Calculated properties

Compound  Symmetry  Theory  Remark  Result
VMnF₄  Cmmm  r2SCAN+U shifted to the HSE06 gap  -  RI (long-wavelength limit) 1.53; ε_inf 2.33; refractive index at 589 nm 1.54; long-wavelength refractive-index anisotropy 0.014; Δn at 589 nm 0.013; Abbe number 56
Be₅Pt  F4̄3m  r2SCAN meta-GGA  -  calculated smallest direct gap including spin–orbit coupling (SOC) 0.69 eV
ordered CaRh₂In₀.₅Ga₁.₅  P4̄m2  r2SCAN meta-GGA  -  CIELAB lightness 82; color coordinate a* 0.00; yellowness (b*) 5; C* (CIELAB color) 5
RuWTa₁₄  Cmmm  r2SCAN meta-GGA  metallic, and in good metals electrons carry most of the heat  B/G ratio 3.00; P-wave velocity VP 4.32 km/s; vt 2.08 km/s; average elastic wave velocity vm 2.34 km/s; Debye temperature 268 K; κL,min 0.70 W/mK
AlFe₈Zr₃  P3m1  r2SCAN meta-GGA  -  unscreened plasma frequency 2.22 eV; rms band velocity at the Fermi level 2.51 ×10⁵ m/s; resistivity–mean free path product (ρλ) 28.3 ×10⁻¹⁶ Ω m²; lowest plasma frequency ωp 2.14 eV; ħω_p (max) 2.26 eV; ρλ along the most favorable axis 27.7 ×10⁻¹⁶ Ω m²
Ba2Ni2Ge2N  C2/m  r2SCAN meta-GGA  -  bulk modulus 56 GPa
AlNi₂Y₆  Immm  r2SCAN meta-GGA  -  magnetic moment per atom 0.00 μB per atom
RbIO2Cl2  Cmcm  r2SCAN+rVV10  -  per-atom electron population of the occupied O(2p) states 4.9; barycentre of the filled part of the O 2p band referenced to the valence band edge Ev -1.70 eV